DFT results

Task: estimate the DFT-LDA result for Sc$_2$AlIn$_2$GaN$_6$ in C2.
Answer: mixing energy relative to Sc$_2$AlIn$_3$N$_6$ and Sc$_2$AlGa$_3$N$_6$ in the C2/m structure 18.61 meV atom⁻¹ and m$_h$* (harmonic average over directions) 0.496 m_0